Calculated properties

a free-standing (100) film of 6 cation layers cut from polar orthorhombic (Pca21) ZrO2, polar axis c, with 1 H2O taken up on each face per 26 Å² cell
functional: PBEsol on r²SCAN+rVV10 geometries
remark: not checked against measurements; sensitive to the arrangement of H
size of the vacuum-level shift from one face to the other: 0.00 eV

a free-standing (100) film of 4 cation layers cut from polar orthorhombic (Pca21) HfO2, polar axis c, with 2 H2O taken up on each face per 25 Å² cell
functional: r²SCAN on r²SCAN+rVV10 geometries
remark: not checked against measurements; sensitive to the arrangement of H
size of the vacuum-level shift from one face to the other: 0.00 eV